First-principles data

We ran transition-state theory with Eckart tunneling on PW6B95-D3(BJ)//ωB97X-D3(BJ) on the insertion reaction RhCl3 + GeH2 → Rh(GeH2Cl)Cl2 in the gas phase (remark: the same calculation in ωB97M-V missed its lab check on rates; in ωB97M-V at 300 °C it's limited by collisions, so only an upper bound; a ground state's spin is unsure; needs a change of spin, so may be far slower; overstated, as the saddle lies below the reactants; may be far slower at low pressure) and found that its base-10 logarithm of the bimolecular rate constant in cm³ molecule⁻¹ s⁻¹ for the singlet path at 100 °C in the high-pressure limit is -9.5, its base-10 logarithm of the bimolecular rate constant in cm³ molecule⁻¹ s⁻¹ for the singlet path at 200 °C in the high-pressure limit is -9.5, its base-10 logarithm of the bimolecular rate constant in cm³ molecule⁻¹ s⁻¹ for the singlet path at 300 °C in the high-pressure limit is -9.4 and its base-10 logarithm of the bimolecular rate constant in cm³ molecule⁻¹ s⁻¹ for the singlet path at 400 °C in the high-pressure limit is -9.4.

We ran DD-PBE0 on HSE06 geometries on the C_O-Sr_Hf complex in ordered Hf0.5Zr0.5O2 (space group Pc) (polar orthorhombic phase, Hf and Zr in alternate (001) planes, charge -1, spin 1/2, on the O site with 2 Hf and 1 Zr at a mean 2.11 Å, about C1 symmetry, nucleus: O with 2 Zr at 2.05 to 2.18 Å and 1 Hf at 2.12 Å, 2.83 Å from the atom with the most spin) and found that its ¹⁷O isotropic hyperfine coupling constant is -12.6 MHz, its ¹⁷O anisotropic hfi parameter (A∥ − a)/2 is -3.68 MHz, its nuclear quadrupole coupling constant of ¹⁷O is 1.98 MHz and its net spin within the atom's Voronoi cell is 0.026 electrons.

We ran DFT (r2SCAN) on Si-terminated CoSi2(111)/Ru(0001) coincidence interface with Mn on the Co site (solute replaces Co, solute–interface distance 1.4 Å, concentration 1 atom per 0.86 nm², surface meshes matched 7:13, azimuthal rotation 5.2°, epitaxial strains in Ru of 2% and 2%) (remark: not checked against measurements; an idealized interface, with no sites tried inside the Ru) and found that its ΔE_seg from a substitutional site in bulk CoSi2 (negative = attractive) is -0.57 eV.

We ran ωB97X-D3(BJ) on the gas-phase protolysis Rh(MeCp)(chd) + HI → Rh(chd)I + MeCpH (MeCpH: 1-methylcyclopentadiene, chd: 1,3-cyclohexadiene) and found that its internuclear separation of the reacting Rh–C bond in the first reactant is 2.20 Å, its first-reactant Mayer bond order for the Rh–C bond that undergoes reaction is 1.85, its Hirshfeld partial charge on the Rh atom of the first reactant is 0.33 e, its second reactant's reacting H–I bond length is 1.61 Å and its second-reactant Mayer bond order for the H–I bond that undergoes reaction is 0.99.